First-principles data

[r2SCAN on r2SCAN+rVV10 geometries] bare Ru(0001), surface Ru atom (bonded to 9 Ru, and to 2 C of the adsorbate; level with the adsorbate-free surface's top heavy atom; one of 3 alike) beside the adsorbed product of the step RuCp2 → Ru(C5H5)* + C5H5*, coverage 0.99 per nm² (remark: the product may have lower forms): ground-state q_Bader(Ru) = 0.09 e, Bader charge of Ru with the core hole (hole charge included) = -0.21 e, range (max − min) of Ru 3d5/2 shifts over like atoms in the initial-state approximation = 0.05 eV